DFT results

Tl<sub>3</sub>VS<sub>4</sub> [I-43m]; r²SCAN+SOC; heat of formation -0.70 eV/atom